Computed values

Q: What does HSE06 (partly with r²SCAN force constants) + T-matrix and Boltzmann transport give for the Na_{C} defect in diamond (carbon) (charge +1, 2 unpaired electrons, no free-carrier scattering, 1e20 defects/cm³) (remark: the same calculation in r2SCAN missed its lab check on dopants that give free carriers; leaves out scattering by the defect's spin or reorientation; rough, as its spin state depends on the k-points)?
A: The mean phonon-defect scattering rate (4 THz) is 3.3 ns⁻¹, the mean phonon-defect scattering rate (6 THz) is 700 ns⁻¹, the mean phonon-defect scattering rate (8 THz) is 49 ns⁻¹, the mean phonon-defect scattering rate (12 THz) is 58 ns⁻¹, the mean phonon-defect scattering rate (16 THz) is 140 ns⁻¹ and the mean phonon-defect scattering rate (24 THz) is 130 ns⁻¹.

Q: What does r²SCAN give for an O atom (bonded to 2 In and 2 Zn; 3.73 Å from the defect) at an O vacancy holding one H (charge -1; as H on metal; the missing O was bonded to 1 In, 1 Ga and 2 Zn; nearest metals Zn at 1.8 Å, In at 2.0 Å, Ga at 2.2 Å, Zn at 2.3 Å and In at 3.4 Å) in melt-quenched amorphous InGaZnO4 (quench rate 270 K/ps) (remark: such values missed their lab check; a learned potential made the glass; it may ionize in a larger cell; metals trap two of the electrons, and in HSE06 such forms are almost never as stable as charge +1; includes a lasting rearrangement of the glass; the sign means little, as η is near 1)?
A: The quadrupole coupling C_Q of ¹⁷O is 2.71 MHz and the field-gradient asymmetry η is 0.92.

Q: What does transition-state theory on optB88-vdW//r²SCAN+rVV10 give for the reaction C8H17S* + H* → OctSH at a full inhibitor layer of 1-octanethiol (bound by OctSH + OH* → C8H17S* + H2O; 4.5 per nm²) on a-Al2O3 with a surface OH coverage of 7.2 per nm² (1.11 nm² cell) (remark: r2SCAN+rVV10 missed its lab check on layers' densities and losses; one patch of a glass that a learned potential made; the saddle may be that of another motion; the slab has a lower form)?
A: The Arrhenius activation energy of the forward reaction (250 °C) is 1.12 eV, the log10 of the rate constant of the forward reaction in s⁻¹ (250 °C) is 2.8 and the log10 of the reverse rate constant in s⁻¹ (250 °C) is 8.4.

Q: What does r²SCAN+rVV10 give for one palladium atom on an unsupported 1T-phase SnS2 monolayer with one sulfur vacancy on the upper side (where it lands from above) (remark: this method missed its lab check)?
A: The height above the sheet's mid-plane is 1.57 Å.

Q: What does HSE06-D3(BJ)//r²SCAN+rVV10 give for the etch step (*N)SiF3 + H2O(g) → *NH + SiF3(OH)(g) (H2O breaking the last Si-N back bond; once the site has reacted with 2 HF; the site also has a dative bond to *NH2) on NH2/NH-terminated a-Si3N4 (4.3 NH2 nm⁻², 4.3 NH nm⁻²) (at the Si that starts bonded to F at 1.61, F at 1.61, F at 1.63, N at 1.73 and N at 2.15 Å, whose 1.73 Å bond breaks, 1.16 nm² cell) (remark: one patch of a glass that a learned potential made; one site of one small amorphous model; the surface is metastable, as it has a lower form)?
A: The computed gap of the thin slab with its surface states (before the step) is 4.64 eV, the highest occupied level of the slab (before the step, relative to vacuum) is -5.59 eV, the lowest unoccupied level of the slab (before the step, relative to vacuum) is -0.95 eV and the computed gap of the thin slab with its surface states (at the transition state) is 4.60 eV.

Task: estimate the transition-state theory on rev-vdW-DF2//r²SCAN+rVV10 result for the etch step CF4(g) → CF3 (on 1 O) + F (on 1 Hf) (CF4 breaking its C-F bond) on bare amorphous HfO2 surface (1.19 nm² cell) (remark: not checked against measurements; one patch of a glass that a learned potential made).
Answer: log10 of the rate of crossing the barrier in s⁻¹ (from the gas at 1 Torr, per free site, 25 °C) -19.1, log10 of the rate of crossing the barrier in s⁻¹ (from the gas at 1 Torr, per free site, 250 °C) -10.0, log10 of the rate of crossing the barrier in s⁻¹ (from the gas at 1 Torr, per free site, 600 °C) -4.9, log10 of the rate constant of crossing the barrier in s⁻¹ (from the adsorbed state, 25 °C) -13.0, log10 of the rate constant of crossing the barrier in s⁻¹ (from the adsorbed state, 250 °C) -2.2 and log10 of the rate constant of crossing the barrier in s⁻¹ (from the adsorbed state, 600 °C) 3.6

Q: What does PBE0-D3(BJ)//ωB97X-D3(BJ) give for the gas-phase reaction Ru(cyclo[CHCHCHCHN])(EtCp) + SiH(NH2)3 → RuH(EtCp) + Si(NH2)3(cyclo[NCHCHCHCH]) (second reactant: a molecular model of a hydride on nitride; surface modeled: silicon nitride) (remark: not checked against measurements)?
A: The reaction enthalpy at 298 K is 188.8 kJ/mol.

Task: estimate the scalar-relativistic r²SCAN result for an isolated neutral Rh–Sb atom pair (lowest electronic state found).
Answer: energy of the next electron configuration found above the lowest (1 Å apart) 0.44 eV, energy of the next electron configuration found above the lowest (1.1 Å apart) 0.05 eV, energy of the next electron configuration found above the lowest (1.2 Å apart) 0.99 eV, energy of the next electron configuration found above the lowest (1.3 Å apart) 0.36 eV, energy of the next electron configuration found above the lowest (1.4 Å apart) 0.32 eV and energy of the next electron configuration found above the lowest (1.5 Å apart) 0.10 eV

Task: estimate the RPBE result for O migration by the interstitial mechanism in W [Im-3m] (path: the lowest for long-range travel) (remark: the same calculation in PBEsol missed its lab check).
Answer: lowest principal value of the saddle's elastic dipole less the ground state's orientation average (positive if it expands the crystal) -8.8 eV, middle principal value of the saddle's elastic dipole less the ground state's orientation average (positive if it expands the crystal) -1.6 eV and highest principal value of the saddle's elastic dipole less the ground state's orientation average (positive if it expands the crystal) 7.8 eV

Q: What does LAK ΔSCF on r²SCAN geometries give for an In atom (neighbours O at 2.14, 2.16, 2.16, 2.18 and 2.24 Å; nearest metal Ga at 3.12 Å; 2.05 Å from the defect) at an O vacancy (charge +2; the missing O was bonded to 2 In and 1 Ga; nearest metals In at 2.0 Å, In at 2.4 Å, Ga at 2.6 Å, Ga at 3.0 Å and Ga at 3.4 Å) in a-In–Ga–Zn–O with cation ratio In:Ga:Zn = 3:2:1 (remark: not checked against measurements; a learned potential made the glass; without the cell's charged background, about 0.2 eV higher per unit of positive charge)?
A: The core-level In 3d binding-energy shift (relative to its element's mean in the defect-free film) is 0.41 eV.

Q: What does HSE06 give for a Si dangling bond (backed by three Si, a centre of the Pb family) near the interface of SiO2 on Si(001) (model 2) (1.2 Å into the Si from interface 2, total charge 0, reaction: Si-H + H′2 → Si-H′ + HH′) (remark: one path at one site in one model; this method missed its lab check)?
A: The energy of the transition state relative to the neutral passivated site alone and H2 in the gas is 2.88 eV and the energy of the final state relative to the neutral passivated site alone and H2 in the gas is 0.36 eV.

Q: What does r²SCAN+rVV10 give for a Pca2_1 Hf0.5Zr0.5O2 (011) slab in vacuum (6 cation layers) (polar axis c, Hf and Zr in alternate planes, with 3 H2O taken up on each face and 1 × (H⁺ taken off on the positive face and H⁺ added on the negative face) per 37 Å² cell) (remark: not checked against measurements)?
A: The mean bond length of H2O bound to 1 cation (at the polarization's positive face) is 2.20 Å and the mean Bader charge of H2O bound to 1 cation (at the polarization's positive face) is 0.00 e.